Computed values

- wurtzite GaN in P63mc, Cr on Ga's site, charge +1, spin 1, about C3v symmetry, nucleus: Ga with 4 N at 1.93 to 1.99 Å, 3.2 Å from the atom with the most spin, mean of 6 alike: HSE06 (remark: the isotropic part lacks core polarization) smallest-magnitude principal value of the ⁶⁹Ga hyperfine tensor 23.2 MHz, gallium-69 hyperfine parameter along the principal axis of second-strongest coupling 23.3 MHz, ⁶⁹Ga principal hyperfine coupling constant (largest in magnitude) 28.2 MHz
- InGaZnO4 in P2/m, #10, v_In-H_i associate, Ga and Zn ordered in rows, charge -1, spin 1/2, on the In site with 6 O at a mean 2.19 Å, about Cs symmetry, nucleus: Ga with 5 O at 1.87 to 2.20 Å, 4.63 Å from the atom with the most spin, mean of 2 alike: HSE06 (remark: the isotropic part lacks core polarization) smallest-magnitude principal value of the ⁶⁹Ga hyperfine tensor -2.38 MHz, gallium-69 hyperfine parameter along the principal axis of second-strongest coupling -3.16 MHz, ⁶⁹Ga principal hyperfine coupling constant (largest in magnitude) -3.26 MHz
- beta-Ga2O3 in C2/m, #12, v_Ga-H_i associate, charge -1, spin 1/2, on the Ga site with 4 O at a mean 1.84 Å, about Cs symmetry, nucleus: Ga with 4 O at 1.83 to 1.87 Å, 3.24 Å from the atom with the most spin, mean of 2 alike: HSE06 (remark: the isotropic part lacks core polarization) smallest-magnitude principal value of the ⁶⁹Ga hyperfine tensor -2.24 MHz, gallium-69 hyperfine parameter along the principal axis of second-strongest coupling -3.37 MHz, ⁶⁹Ga principal hyperfine coupling constant (largest in magnitude) -3.61 MHz
- zinc-blende GaAs in F-43m, vacancy of As next to a vacancy of Ga, charge -1, spin 1/2, about Cs symmetry, nucleus: Ga with 3 As at 2.40 to 2.41 Å, 4.24 Å from the atom with the most spin, mean of 2 alike: HSE06 (remark: this charge is never the stable one; the isotropic part lacks core polarization) smallest-magnitude principal value of the ⁶⁹Ga hyperfine tensor 7.51 MHz, gallium-69 hyperfine parameter along the principal axis of second-strongest coupling 7.86 MHz, ⁶⁹Ga principal hyperfine coupling constant (largest in magnitude) 46.6 MHz